DFT results

At the r2SCAN+rVV10 level, the (11-20) hexagonal Ba4Rh2AuZn surface (P-6m2, #187) (6.8 Å thick layer) shows a γ_surf of 0.67 J/m2.

At the N12 level, the (100) tetragonal Hf6MoAl surface (I4/mmm, #139) (11.3 Å thick layer) (remark: doubtful: it includes the strain energy of another functional's geometry) shows a γ_surf of 2.00 J/m2.

At the HSE06 level, the (010) orthorhombic Ag2TlAsS4 surface (I222, #23) (10.1 Å thick layer) (remark: doubtful) shows a γ_surf of 0.14 J/m2.

According to mBEEF, the (010) monoclinic GaAlPSb surface (Cm, #8) (10.2 Å thick layer) (remark: doubtful: it includes the strain energy of another functional's geometry) has a γ_surf of 0.54 J/m2.

According to PBEsol, the (100) tetragonal Pb3Sn2S3Se2 surface (I4mm, #107) (8.4 Å thick layer) has a γ_surf of 0.29 J/m2.

At the r2SCAN level, the (10-10) surface of IrPd2Te6 (P-31m) (18.5 Å film) shows a γ_surf of 0.63 J/m2.

At the r2SCAN level, the (110) surface of Fr2PdH6 (Fm-3m) (12.8 Å film) shows a γ_surf of 0.17 J/m2.

According to r2SCAN, the (001) surface of NiNbO4 (C2/m) (6.1 Å film) has a γ_surf of 0.68 J/m2.

At the SevenNet-l3i5 (machine-learned potential) level, the (100) orthorhombic KH2NiPO5 surface (Pmn21, #31) (5.5 Å thick layer) shows a γ_surf of 0.42 J/m2.

According to HSE06, the (010) monoclinic BaSbAs surface (P21/m, #11) (4.3 Å thick layer) (remark: doubtful: it includes the strain energy of another functional's geometry) has a γ_surf of 0.47 J/m2.

At the PET-OMat-S (machine-learned potential) level, the (010) orthorhombic MnFe3Co surface (Cmmm, #65) (9.9 Å thick layer) shows a γ_surf of 2.32 J/m2.

According to HSE06, the (11-20) rhombohedral RbLaSe2 surface (R-3m, #166) (4.4 Å thick layer) has a γ_surf of 0.43 J/m2.